{"formula": "amorphous HfO2 with 6.7 OH/nm²", "case": "reaction O-H* + HfCp2Cl2 → O-Hf(C5H5)2Cl* + HCl (HfCp2Cl2 = dichlorobis(cyclopentadienyl)hafnium), lateral cell area 1.19 nm², under 10 Pa of gas", "xc": "transition-state theory on optB88-vdW//r2SCAN+rVV10", "remark": "r2SCAN+rVV10 missed its lab check on sticking probabilities; one patch of a glass that a learned potential made", "log10(net TOF / s⁻¹) at 150 °C, without competing reactions": 3.5, "log10(net TOF / s⁻¹) at 250 °C, without competing reactions": 4.0, "log10(net TOF / s⁻¹) at 350 °C, without competing reactions": 4.0, "log10(net TOF / s⁻¹) at 450 °C, without competing reactions": 3.8}
{"formula": "Sc2Al", "sg": "P6_3/mmc", "xc": "rev-vdW-DF2", "shortest Al-Sc interatomic distance [angstrom]": 2.812, "minimum Sc-Sc distance [angstrom]": 3.061}
{"formula": "F/NH-terminated β-Si3N4(0001) (6.0 F/nm², 6.0 NH/nm²)", "case": "ligand transfer F* + HCl → Cl* + HF, which hands Cl to a top Si atom (originally bonded to 3 N and 1 F), cell area 1.50 nm²", "xc": "r2SCAN+rVV10", "zero-point correction to the activation barrier from the adsorbed state [eV]": 0.00, "ZPE correction to ETS (referenced to separated reactants) [eV]": 0.05, "zero-point energy contribution to the adsorption energy prior to reaction [eV]": 0.04, "ΔE_ZPE for the reaction, from isolated reactants to isolated products [eV]": 0.03}
{"formula": "rutile TiO2 with 2 Al_Ti and 1 V_O per 16-f.u. cell", "case": "lowest arrangement found, (100) film at -2% biaxial strain, space group Cm, the ideal rutile cell's axes, single domain at 0 K and fixed strain", "xc": "DFT (LDA)", "remark": "the same calculation in r2SCAN+rVV10 missed its lab check; the rutile cell can't hold a distortion that may lower it; r2SCAN+rVV10 missed a lab check of how strain shifts anatase's soft mode; undoped rutile TiO2 comes out much too soft", "induced OOP polarization at 1 MV/cm (dielectrically softer sense) [μC/cm2]": 6.14, "stored energy density at an out-of-plane field of 1 MV/cm in the softer direction [J/cm³]": 3.02}